DFT results

## MgZn2Cd3O6 (Cm)
BLYP results
calculated band gap: 0.63 eV

## In3GaSe4 (Pm), 2D form, 2-layer
HSEsol results
calculated band gap: 1.73 eV